crystal, symmetry, method, remark, energy difference ΔE with respect to the R3m arrangement having 100% dissimilar-atom pairs [meV per atom]
Bi₂SSeTe, P2/m, r²SCAN, doubtful: it includes the strain energy of another functional's geometry, -0.999